Q: What does r2SCAN give for orthorhombic Sr3Pd2Au3 in Cmcm, no. 63?
A: The enthalpy of formation is -0.73 eV per atom.

Task: estimate the r2SCAN+SOC result for trigonal SrSn2Te3 in P-3m1, no. 164.
Answer: valence-band spin splitting 0.00 meV, α (VB spin splitting) 0.00 eV Å, spin-orbit split-off energy of the conduction band 0.43 eV, conduction-electron spin splitting 0.00 meV and linear spin-splitting coefficient of the conduction band 0.00 eV Å

Q: What does r2SCAN+rVV10 give for monoclinic C8H12ClNO2 in Cc, no. 9?
A: The average Bader charge of C is 0.14 e, the average Bader charge of H is 0.28 e, the average Bader charge of O is -1.22 e, the average Bader charge of N is -1.24 e and the average Bader charge of Cl is -0.76 e.

Q: What does r2SCAN+rVV10 shifted to the HSE06 gap give for C32H26CoF6N2O6 in P-1?
A: The long-wavelength refractive index is 1.72, the optical permittivity ε_opt is 2.96, the RI at 589 nm is 1.77, the double refraction at long wavelengths is 0.335, the 589 nm birefringence is 0.393 and the Abbe's number is 19.

Task: estimate the r2SCAN+U result for orthorhombic AuV2O6 in Ibam, no. 72.
Answer: principal EFG component V_zz at the V site 2.37 ×10²¹ V/m², (V_xx − V_yy)/V_zz at the V site 0.99, size of the V NMR quadrupolar coupling C_Q 2.98 MHz and highest V NQR frequency 0.572 MHz

Q: What does r2SCAN+rVV10 give for BiSnSe2I in P21/m?
A: The average Bader volume of Bi is 23.7 Å3, the average Bader volume of Sn is 31.5 Å3, the average Bader volume of Se is 34.9 Å3 and the average Bader volume of I is 49.4 Å3.

Q: What does r2SCAN+rVV10 give for monoclinic Sr2Sc3Bi4 in P21/c, no. 14?
A: The average Bader volume of Sr is 20.4 Å3, the average Bader volume of Sc is 14.0 Å3 and the average Bader volume of Bi is 44.4 Å3.

Task: estimate the r2SCAN result for Y3Rh4In in P4/mmm.
Answer: average Bader charge of Y 1.61 e, average Bader charge of Rh -1.30 e and average Bader charge of In 0.35 e

Q: What does r2SCAN+rVV10 give for monoclinic C8HN4O2Rb in P21/c, no. 14?
A: The principal EFG component V_zz at the Rb site is -1.29 ×10²¹ V/m², the (V_xx − V_yy)/V_zz at the Rb site is 0.91, the size of the Rb NMR quadrupolar coupling C_Q is 4.18 MHz, the highest Rb NQR frequency is 2.36 MHz, the principal EFG component V_zz at the H site is 3.36 ×10²¹ V/m² and the (V_xx − V_yy)/V_zz at the H site is 0.13.

Q: What does r2SCAN+rVV10 shifted to the HSE06 gap give for monoclinic C12H8Cl2N4Ni in P21/c, no. 14?
A: The long-wavelength refractive index is 1.80, the optical permittivity ε_opt is 3.24, the RI at 589 nm is 1.85, the double refraction at long wavelengths is 0.346, the 589 nm birefringence is 0.384 and the Abbe's number is 22.

Q: What does r2SCAN+rVV10 give for rhombohedral Rb4Ac3PuS8 in R-3m, no. 166?
A: The net magnetic moment μ is 0.31 μ_B/atom.

Q: What does r2SCAN give for tetragonal ordered LaAg2Ga0.5Al1.5 in P-4m2, no. 115?
A: The interband contribution to ε_2 at 3 eV is 6.8 and the interband contribution to ε_2 at 5 eV is 8.3.

Task: estimate the r2SCAN+rVV10 result for monoclinic C13H14Co in Pc, no. 7.
Answer: average volume per atom 8.1 Å³/atom

Task: estimate the r2SCAN result for MgZrTa in Cmme.
Answer: interband contribution to ε_2 at 0.5 eV 127, interband contribution to ε_2 at 0.75 eV 84, interband contribution to ε_2 at 1 eV 52, interband contribution to ε_2 at 1.25 eV 29, interband contribution to ε_2 at 1.5 eV 27 and interband contribution to ε_2 at 2 eV 19

Q: What does r2SCAN give for tetragonal PdPt7Si2 in I4/mmm, no. 139?
A: The plasma frequency ω_p is 4.98 eV, the Fermi-surface rms average of v_F is 5.44 ×10⁵ m/s, the ρλ is 12.1 ×10⁻¹⁶ Ω m², the ω_p,min is 3.67 eV, the max. plasma freq. is 5.52 eV and the product of resistivity and electron mean free path along the most favourable axis is 10.1 ×10⁻¹⁶ Ω m².

Task: estimate the r2SCAN result for orthorhombic ZnGa2Al2 in Ibam, no. 72.
Answer: electron occupation of the 3p subshell per aluminum atom 2.2 and DOS-weighted average of E − E_F over occupied Al 3p states -3.98 eV